formula & space group & method & result \\
\hline
CaEuAu2Ge2 & Imm2 & r²SCAN & Eu 5d orbital occupancy per atom 1.8; occupied Eu 5d band center relative to the Fermi level -3.84 eV; Eu 4f orbital occupancy per atom 6.9; occupied Eu 4f band center relative to the Fermi level -0.43 eV; Au 5d orbital occupancy per atom 9.6; occupied Au 5d band center relative to the Fermi level -5.31 eV \\
BaLa8CoSi6O26 & P1 & r2SCAN+U & Co 3d orbital occupancy per atom 7.1; VBM-referenced center of mass of the occupied Co 3d partial DOS -2.25 eV; Si 3p orbital occupancy per atom 0.9; VBM-referenced center of mass of the occupied Si 3p partial DOS -3.90 eV; O 2p orbital occupancy per atom 5.0; VBM-referenced center of mass of the occupied O 2p partial DOS -2.21 eV \\
ordered ZnSe₀.₇₅S₀.₂₅ & P4̄3m & r²SCAN & Zn 3d orbital occupancy per atom 10; VBM-referenced center of mass of the occupied Zn 3d partial DOS -6.36 eV; Se 4p orbital occupancy per atom 5.2; VBM-referenced center of mass of the occupied Se 4p partial DOS -2.41 eV; S 3p orbital occupancy per atom 5.2; VBM-referenced center of mass of the occupied S 3p partial DOS -2.89 eV \\
ZnPd₆Sb & P4/mmm & r²SCAN & Pd 4d orbital occupancy per atom 9.4; occupied Pd 4d band center relative to the Fermi level -2.63 eV; Zn 3d orbital occupancy per atom 10; occupied Zn 3d band center relative to the Fermi level -6.88 eV; Sb 5s orbital occupancy per atom 1.6; occupied Sb 5s band center relative to the Fermi level -9.67 eV \\
Pd₂Ni₆LaCaB₂ & P6/mmm & r²SCAN & Pd 4d orbital occupancy per atom 9.5; occupied Pd 4d band center relative to the Fermi level -2.81 eV; B 2p orbital occupancy per atom 2.7; occupied B 2p band center relative to the Fermi level -4.36 eV \\
U2Co2Al & P4/mbm & r²SCAN & U 6d orbital occupancy per atom 3.1; occupied U 6d band center relative to the Fermi level -2.76 eV; U 5f orbital occupancy per atom 2.9; occupied U 5f band center relative to the Fermi level -1.01 eV; Co 3d orbital occupancy per atom 7.8; occupied Co 3d band center relative to the Fermi level -2.26 eV \\
Ni₅ZrO₁₀B₂ & Pmc2₁ & r2SCAN+U & O 2p orbital occupancy per atom 5.1; VBM-referenced center of mass of the occupied O 2p partial DOS -4.62 eV \\
Ga4GeS7 & Pc & r²SCAN & S 3p orbital occupancy per atom 4.5; VBM-referenced center of mass of the occupied S 3p partial DOS -2.47 eV \\